{"compound": "CuFeO3SSr2(100)", "space_group": "P4/nmm", "system": "3.8-Å-thick slab", "method": "SevenNet-0 (machine-learned potential)", "E_surf [J m-2]": 0.64}
{"compound": "FrNaH2", "space_group": "P4/nmm", "system": "(100) surface, 18.0 Å film", "method": "HISS", "calculated lowest direct bandgap [eV]": 3.670}
{"compound": "post-perovskite MgO3Si", "system": "Ta on the Mg site, substituted fraction x = 1/12", "method": "r2SCAN+rVV10", "net spin magnetic moment per cell [μ_B]": 1, "highest spin magnetic moment among all atomic sites [μ_B]": 0.429}
{"compound": "Au4Zn", "space_group": "R-3m", "system": "(10-11) surface, 10.0 Å film", "method": "HISS", "workfunction [eV]": 4.82}